Computed values

When a surface Ru atom (bonded to 6 Al and 4 Ru, and to F of the adsorbate; level with the adsorbate-free surface's top heavy atom; one of 2 alike) beside reacted SiF4 (split into F3Si (on Ru) and F (on Al and Ru)) on RuAl(110) (clean surface) (adsorption density 1.00 nm⁻²) is calculated with PBEsol ΔSCF on r²SCAN+rVV10 geometries (remark: its lab check passed, but had no case like this; its calibration, in a metal, may not carry over; other products may be lower), the ruthenium 3d5/2 electron binding energy below the Fermi level after calibration against a single experimental peak is 278.56 eV. When a surface Ru atom (bonded to 9 Ru, and to S of the adsorbate; 0.1 Å above the adsorbate-free surface's top heavy atom; one of 2 alike) beside intact adsorbed MeSH on clean (0001) surface of ruthenium (adsorption density 0.99 nm⁻²) is calculated with r²SCAN ΔSCF on r²SCAN+rVV10 geometries (remark: its lab check passed, but had no case like this; at best metastable, as a reacted form is lower), the ruthenium 3d5/2 electron binding energy below the Fermi level after calibration against a single experimental peak is 279.75 eV, the Ru 3d5/2 binding energy shift relative to the substrate peak is -0.24 eV, the initial-state component of the Ru 3d5/2 binding energy shift with respect to the substrate line is -0.23 eV and the ΔBE_final(Ru 3d5/2) vs. substrate peak is -0.01 eV.